Computed values

Li2ZnO2 (Cm) | HSE06 | computed VBM–CBM gap 4.08 eV
tetragonal CaPb$_4$Se$_5$ (I4/m) | HSE06 | computed VBM–CBM gap 1.44 eV